Calculations on the reaction Al(EtCp)(CH3)2* → Al(CH3)2* + (EtCp)* on Al-terminated NiAl(100) with r2SCAN+rVV10//rev-vdW-DF2 (remark: the same calculation in rev-vdW-DF2 missed its lab check; no saddle, as the path falls straight to the products) yield an Ea,app along the proposed path (gas-phase reactant as reference) of -2.89 eV.
Calculations on a Co atom (in C5H5Co; bonded to 5 C, and to 3 Co of the surface) of the adsorbed product of the step Co(C5H5)(CO)* → Co(C5H5)* + CO* (earlier: CoCp(CO)2 dissociates at its bond to CO) on adsorbate-free Co (0001) facet (adsorbed at an areal density of 1.19/nm²) with RPBE ΔSCF on r2SCAN+rVV10 geometries (remark: not checked against measurements; the product may have lower forms; about the mean of a spin-split line; less sure for a transition metal in a compound) yield a core-level Co 2p3/2 binding-energy shift (relative to Co bonded to 7 C in gaseous CoCp(CO)2, after adding the adsorbate-free surface's work function) of -3.30 eV.
Calculations on Al-site Fe at the 30° Sb-core Shockley partial in aluminum antimonide [F-43m, no. 216] (Burgers vector 1/6⟨112⟩, line along ⟨110⟩, glide plane (111), core structure: glide set, with its core atoms paired along the line, one defect per 17.5 Å of line) with HSE06 on r2SCAN geometries (remark: the same calculation in r2SCAN missed its lab check in Si) yield a segregation energy to the dislocation for charge state 0, sign chosen so that positive means attraction of 0.42 eV.
With r2SCAN molecular dynamics, we obtain for the recoil ejection of HfF from the surface of F-substituted a-HfO2 that started with 6.7 OH per nm², with 1.7 F per nm² replacing OH (HfF given 17.91 eV along the outward surface normal as one unit, bound by 5 Hf-O bonds, Hf 3.22 Å beneath the top atom, 1.19 nm² cell, T = 0 K, one MD run, leaving fragment counted as the kicked atoms and any ligands that stayed on them, without those that detached) (remark: may be off, as the trajectory didn't conserve energy well; a learned potential made the glass) a sum of the atomic-sphere magnetic moments of the departing fragment at 13.3 fs of 0.00 μB, a sum of the atomic-sphere magnetic moments of the departing fragment at 26.8 fs of 0.00 μB, a sum of the atomic-sphere magnetic moments of the departing fragment at 41.8 fs of 0.00 μB, a sum of the atomic-sphere magnetic moments of the departing fragment at 58.3 fs of 0.00 μB, a sum of the atomic-sphere magnetic moments of the departing fragment at 77.8 fs of 0.00 μB and a sum of the atomic-sphere magnetic moments of the departing fragment at 101.8 fs of 0.00 μB.
Calculations on a Ga atom (bonded to 4 O; 3.55 Å from the defect) at interstitial H (charge -1; as a hydroxyl; nearest metals Ga at 2.4 Å, Zn at 2.6 Å, In at 3.0 Å, Ga at 3.1 Å and Ga at 3.5 Å) in amorphous In-Ga-Zn oxide (In:Ga:Zn = 1:2:1) with r2SCAN (remark: such values missed their lab check; a learned potential made the glass; it may ionize in a larger cell; metals trap two of the electrons, and in HSE06 such forms are almost never as stable as charge +1; the sign means little, as η is near 1) yield a C_Q(⁷¹Ga) of 11.7 MHz and a quadrupolar asymmetry of 0.90.
Calculations on the reaction ScBr3* + H* → ScBr2* + HBr* on Sc/Si-terminated ScSi(010) (axes c < a < b) with r2SCAN+rVV10//rev-vdW-DF2 (remark: the same calculation in rev-vdW-DF2 missed its lab check; the path's real top is probably higher; probably too high; only an estimate, as no saddle converged; the top lies below the separated reactants or products) yield an ETS − EIS, with the reactants adsorbed separately as the initial state of 2.94 eV.
Calculations on the O-atom transfer Ir(CH2CHCH2)(CO)3(g) + N2O(g) → IrO(CH2CHCH2)(CO)3(g) + N2(g) with ωB97X-D3(BJ) yield an entropy of the singlet transition state for step 2 of 2 relative to the separated reactants at 298 K and 1 bar of -102.1 J/(mol K) and a ZPE(TS) − ΣZPE(separated reactants) for step 2 of 2 on the singlet path of -8.3 kJ mol⁻¹.
With r2SCAN+rVV10//rev-vdW-DF2, we obtain for AlHI2(ads) → AlI2(ads) + H(ads) on Al/Cu-terminated η2-CuAl(001) in the b < c < a axis setting (remark: this method puts whole depositions too far uphill) a ΔEr (each adsorbed species calculated separately) of 0.21 eV.
Calculations on the carbon–carbon complex (C(Al)–C(Al)) in alpha-alumina (charge +3, spin 1/2, about C1 symmetry, nucleus: O with 3 Al at 1.80 to 1.84 Å, 2.63 Å from the atom with the most spin) with HSE06 yield a principal component of A(¹⁷O) with the smallest absolute value of -1.40 MHz, a ¹⁷O A-tensor eigenvalue of intermediate magnitude of -1.48 MHz, a principal component of A(¹⁷O) with the largest absolute value of -16.6 MHz and a core contribution to the ¹⁷O Fermi contact term of 3.85 MHz.
Calculations on one impact of a neutral 5 eV H atom on Si(100)-(2×1), with one F on each dimer atom (incident along the normal, aimed at a point 0.1 Å from the highest Si atom, on a line that passes 0.59 Å from F 1.5 Å above the top and 0.10 Å from Si at the top, slab at 0 K, depths below the host's highest atom, negative above it) with r2SCAN molecular dynamics (remark: one trajectory, not a mean) yield a projectile nearest-neighbour distance after 0.3 fs of 2.83 Å, a projectile nearest-neighbour distance after 2.3 fs of 2.22 Å, a projectile nearest-neighbour distance after 4.4 fs of 1.62 Å, a projectile nearest-neighbour distance after 6.6 fs of 1.08 Å, a projectile nearest-neighbour distance after 9.1 fs of 0.83 Å and a projectile nearest-neighbour distance after 11.6 fs of 1.34 Å.
Calculations on gaseous Rh(MeCp)2 (name: bis(methylcyclopentadienyl)rhodium) with binary-encounter-Bethe (BEB) theory on G0W0 levels//ωB97X-D3(BJ) (remark: not checked against measurements) yield a maximum total EI cross section of 39.1 Å² and an electron energy at the ionization cross section maximum of 70 eV.
Calculations on a tellurium-on-oxygen substitution (Te(O)) in wurtzite zinc oxide [P63mc, no. 186] (charge +1, spin 1/2, about C1 symmetry, nucleus: O with 4 Zn at 1.94 to 2.00 Å, 3.37 Å from the atom with the most spin) with HSE06 yield a Np↑ − Np↓ in the atom's PAW sphere of 0.049 electrons.
Calculations on a primary knock-on oxygen atom in IGZO (layered, Ga/Zn-ordered structure, axes b < a < c, bonded to 2 Ga and 2 Zn, 182-atom cell at 0 K, kicked about 3° off the line of one of its bonds, towards that neighbour, 3° from pointing at a bonded neighbour, 82° from the c axis, on a line that passes 0.1 Å from the Ga atom 1.9 Å ahead, one trajectory after a recoil of 35.7 eV) with r2SCAN molecular dynamics (remark: may be off, as a trajectory didn't conserve energy well) yield an E_kin of the PKA at 312.73 fs of 0.08 eV, an E_kin of the PKA at 470.23 fs of 0.07 eV and an E_kin of the PKA at 702.72 fs of 0.03 eV.
Calculations on a B atom (bonded to 3 C) of gaseous trimethylborane (BMe3) (free molecule) with all-electron r2SCAN ΔSCF on r2SCAN+rVV10 geometries yield an EB(B 1s) − EB(B 1s of B bonded to 3 Cl in gas-phase BCl3) of -4.06 eV.
Calculations on a chlorine-on-carbon substitution (Cl(C)) in 4H-silicon carbide [P63mc, no. 186] (4H polytype, charge +2, Cs symmetry, atom: the defect's Cl, with 4 Si as neighbours) with r2SCAN yield a largest wavenumber from the one-atom partial Hessian (rest of the lattice frozen) of 297 1/cm, an Einstein wavenumber along the intermediate principal axis (all other atoms fixed) of 293 1/cm and an Einstein-oscillator wavenumber ν̃_E for one atom vibrating along its axis of smallest force constant in an otherwise rigid lattice of 264 1/cm.
With r2SCAN+rVV10//rev-vdW-DF2, we obtain for Ti(C6H6)2 adsorbed on Si-terminated C54-TiSi2(111) precovered with 1.7 C6H6 per nm² (1.82 nm² cell) (remark: the same calculation in rev-vdW-DF2 missed its lab check on clean surfaces; it binds differently on the clean surface) an E_ads − E_ads(clean surface), positive if weaker of -0.06 eV.
Calculations on a Zn atom (neighbours O at 1.94, 2.00 and 2.04 Å; H at 1.58 Å; nearest metal Zn at 2.95 Å; 1.58 Å from the defect) at interstitial H (charge -1; as H on metal; nearest metals Zn at 1.6 Å, In at 1.9 Å, Zn at 2.4 Å, Zn at 3.1 Å and Zn at 3.4 Å) in a-InZnO (In:Zn = 1:3) with LAK ΔSCF on r2SCAN geometries (remark: not checked against measurements; a learned potential made the glass; usually not the lowest form at this charge; without the cell's charged background, about 0.2 eV higher per unit of positive charge) yield a Zn 2p XPS binding energy shift vs. the mean over Zn atoms in the defect-free film of 0.04 eV.
With r2SCAN, we obtain for an O atom (bonded to 3 Ga; to 4 Ga without the defect; 3.36 Å from the defect) at an O vacancy holding two H (charge 0; as two H on metals; the missing O was bonded to 1 In and 2 Ga; nearest metals Ga at 2.0 Å, In at 2.0 Å, Ga at 2.4 Å, Ga at 3.0 Å and Ga at 3.2 Å) in a-InGaO (In:Ga = 1:5) (remark: such values missed their lab check; a learned potential made the glass) a ¹⁷O QCC (C_Q) of 4.64 MHz and a quadrupolar asymmetry of 0.84.
With r2SCAN on HSE06 geometries, we obtain for the manganese–arsenic complex (Mn(Ga)–As(N)) in α-gallium nitride (charge -1, spin 5/2, about C3v symmetry, nucleus: As with 3 Ga at 2.25 Å and 1 Mn at 2.35 Å, part of the defect, 2.35 Å from the atom with the most spin) a ⁷⁵As NQCC of -41.5 MHz and a site spin magnetisation (Voronoi-cell integration) of 0.060 electrons.
Calculations on an O atom (bonded to 3 Ga; to 4 Ga without the defect; 3.42 Å from the defect) at interstitial H (charge +1; as a hydroxyl; nearest metals Ga at 2.5 Å, Ga at 2.5 Å, Ga at 2.7 Å, Ga at 2.9 Å and Ga at 3.1 Å) in amorphous Ga2O3 (a-Ga2O3) with r2SCAN (remark: such values missed their lab check; a learned potential made the glass) yield a ¹⁷O QCC (C_Q) of 5.52 MHz and a quadrupolar asymmetry of 0.34.
With r2SCAN ΔSCF on r2SCAN+rVV10 geometries, we obtain for an F atom (bonded to 3 La of the surface) of reacted F2 (split into 2 × F (on La)) on La2O3(0001) (hexagonal, hydroxylated, 10.0 OH/nm²) (adsorbed at an areal density of 0.83/nm²) (remark: not checked against measurements; one of several forms of this termination; the surface is metastable, as it has a lower form; other products may be lower) an initial-state (IS) contribution to the F 1s core-electron binding energy (CEBE) shift from F bound to another F atom in gaseous F2 of -6.15 eV.
With rev-vdW-DF2//r2SCAN+rVV10, we obtain for the reaction TiCl4 → TiCl3* + Cl* (dissociative adsorption) on unpassivated MgO(100) surface (surface supercell of 1.41 nm²) (remark: not checked against measurements) an E_ads before reaction (negative = bound) of -1.89 eV and a reaction energy relative to the separated reactants, product at the best site found of -0.16 eV.
Calculations on the carbon–carbon complex (C(O)–C(O)) in monoclinic zirconia (charge -1, spin 1/2, on the O site with 4 Zr at a mean 2.21 Å and the O site with 3 Zr at a mean 2.09 Å, about C1 symmetry, nucleus: C with 1 C at 1.44 Å and 4 Zr at 2.14 to 2.41 Å, part of the defect, 1.44 Å from the atom with the most spin) with r2SCAN on HSE06 geometries (remark: this charge is never the stable one) yield a site spin magnetisation (Voronoi-cell integration) of 0.182 electrons.
With r2SCAN, we obtain for Pb on B's site in Al7BN8 [Cm] (an ordered alloy) a no. of unpaired electrons for defect charge +1 of 0.0, a no. of unpaired electrons for defect charge 0 of 1, a no. of unpaired electrons for defect charge -1 of 0.0 and a Pb site-projected magnetic moment inside the PAW augmentation sphere, defect charge 0 of 0.16 μB.
With HSE06 on r2SCAN geometries, we obtain for a Ga atom (bonded to 4 O; 2.59 Å from the defect) at interstitial H (charge -1; as a hydroxyl; nearest metals Zn at 2.4 Å, In at 2.6 Å, Ga at 2.6 Å, Ga at 2.6 Å and Zn at 2.7 Å) in a-InGaZnO (In:Ga:Zn = 1:3:6) (remark: such values missed their lab check; a learned potential made the glass; metals trap two of the electrons, and in HSE06 such forms are almost never as stable as charge +1) a C_Q(⁷¹Ga) of -7.7 MHz.
With r2SCAN with semicore states, we obtain for an O atom (bonded to 3 Ga at 1.84 to 1.96 Å) in a-InGaO (In:Ga = 1:2) (quenched structure 6, no defects) (remark: such values missed their lab check; a learned potential made the glass) a ¹⁷O QCC (C_Q) of 6.04 MHz.
With BEEF-vdW on rescaled rev-vdW-DF2 geometries, we obtain for F absorbed interstitially just beneath the TiSi(210) surface with Si/Ti termination (axes b < c < a, 1.0 F atoms/nm², most stable site 2.15 to 4.3 Å deep) (remark: the same calculation in rev-vdW-DF2 missed its lab check on pure metals) an absorption energy of fluorine with respect to gaseous HF minus half a molecule of H2 (negative values are exothermic) of 1.99 eV and an E_rel with respect to F_ads of 3.46 eV.
Calculations on the gas-phase ligand exchange via proton transfer YCl3 + (CH3)2NNH2 → Y(CH3N(CH3)NH)Cl2 + HCl with collision-limit rate theory on PBE0-D3(BJ)//ωB97X-D3(BJ) (remark: the same calculation in ωB97M-V missed its lab check on rates; no saddle was found, and the real rate may be far lower; the pair may be trapped as a complex) yield a log10 k∞ at 100 °C (upper limit, k∞ in cm³ molecule⁻¹ s⁻¹) of -16.4, a log10 k∞ at 200 °C (upper limit, k∞ in cm³ molecule⁻¹ s⁻¹) of -15.2, a log10 k∞ at 300 °C (upper limit, k∞ in cm³ molecule⁻¹ s⁻¹) of -14.3 and a log10 k∞ at 400 °C (upper limit, k∞ in cm³ molecule⁻¹ s⁻¹) of -13.7.
With RPBE//rev-vdW-DF2, we obtain for the reaction Co(iPr-amd)2* → Co(iPr-amd)* + iPr-amd* on Co/Si-terminated CoSi2(110) (iPr-amd: N,N'-diisopropylacetamidinate) (remark: this method puts whole depositions too far uphill; may be bound too weakly, as this method favours another spin) a ΔEr (each adsorbed species calculated separately) of -3.39 eV.
With HSE06, we obtain for Y on Al's site next to Zr on Al's site in wurtzite AlN [P63mc] (charge -1, spin 1, about Cs symmetry, nucleus: Al with 4 N at 1.86 to 1.94 Å, 3.31 Å from the atom with the most spin) (remark: sensitive to the k-mesh; the isotropic part lacks core polarization) a ²⁷Al isotropic hyperfine coupling constant of 4.66 MHz and a ²⁷Al dipolar hyperfine coupling b (A∥ = a_iso + 2b) of 0.32 MHz.
With PBEsol on rescaled r2SCAN geometries, we obtain for a single C atom inserted into amorphous Ta36Si14N50 (in one cell, at the most stable site, with nearby atoms Si 1.91, Ta 2.08, Ta 2.15, Ta 2.28 Å away, without zero-point energy) (remark: not checked against measurements; a cell of the glass isn't fully settled; a most stable site has a host atom moved to another place, and a lower one may have been missed; a learned potential made the glass) an E_sol per atom at the most stable site, diamond reference of 0.28 eV.
With transition-state theory on r2SCAN+rVV10, we obtain for the reaction H2O(g) + CH3* → OH* + CH4(g) (exchange with a surface group; the molecule's H atom bonds to the surface group's C atom, and the rest of the molecule stays on the surface) at a surface In atom on otherwise uncovered (10-10) surface of InN (H bonded to a neighbouring N, A = 1.61 nm² per cell) (remark: not checked against measurements) a log₁₀ of the rate of crossing the barrier from the gas, per free site, in s⁻¹, at p = 1 Torr and T = 400 °C of 3.5, a log₁₀ of the rate of crossing the barrier from the gas, per free site, in s⁻¹, at p = 1 Torr and T = 550 °C of 3.4, a log₁₀ of the rate of crossing the barrier from the gas, per free site, in s⁻¹, at p = 1 Torr and T = 700 °C of 3.3, a log10 of the surface reaction rate constant in s⁻¹, starting from the adsorbed state, at 400 °C of 7.6, a log10 of the surface reaction rate constant in s⁻¹, starting from the adsorbed state, at 550 °C of 8.6 and a log10 of the surface reaction rate constant in s⁻¹, starting from the adsorbed state, at 700 °C of 9.3.